Compound; Space group; Case; Theory; Solution energy of Br on the N site [eV]; ΔH_sol(Br on N site) at saturation [eV]; ΔV per Br-for-N substitution [Å³]
YMoN2; Pnma; dilute Br solute; r2SCAN; 2.79; 4.87; 16.0
magnesium titanium nitride MgTi5N6; No. 12; Br at infinite dilution; r2SCAN; 3.71; 6.29; 16.7
titanium tantalum nitride Ti7TaN8; No. 225; Br at infinite dilution; r2SCAN; 3.98; 5.40; 15.6
zirconium titanium nitride ZrTi7N8; No. 225; Br at infinite dilution; r2SCAN; 2.78; 4.59; 16.2